Crystal; Case; Method; Remark; Result
gas-phase reaction ZnCl(OH) → ZnCl + OH; -; PBE0-D3(BJ); not checked against measurements; "bond dissociation enthalpy (BDE) at 298 K 388.9 kJ/mol; reaction entropy at a temperature of 298 K and a pressure of 1 bar 140 J/(mol K)"
loss of neutral CO on electron ionization of gas-phase Mn(CO) to leave Mn⁺ and 2 free electrons; -; ωB97M-V//ωB97X-D3(BJ); not checked against measurements; thermochemical threshold at 0 K 7.57 eV
otherwise H-saturated Si(110) surface; band of the rock of SiH3 bonded to Si (2 modes per cell) at the reacting site after the step Si2H6(g) → Si2H5* + H* (at two bonded surface atoms (bare Si and bare Si)), lateral cell size 1.3 nm²; rev-vdW-DF2; "not checked against measurements; the product may have lower forms"; IR intensity per cell with the field normal to the surface 11 km/mol
the reaction MoOBr2* → MoBr2* + O* on Mo/N-terminated β-Mo2N(001); -; harmonic transition-state theory on rev-vdW-DF2; this method missed its lab check on barriers; "log10 of the forward rate constant in s⁻¹ at 200 °C 4.1; log10 of the forward rate constant in s⁻¹ at 300 °C 5.7; log10 of the forward rate constant in s⁻¹ at 400 °C 6.7; common logarithm of the rate constant of the back reaction in s⁻¹ per site, at 300 °C and unit coverages 7.4"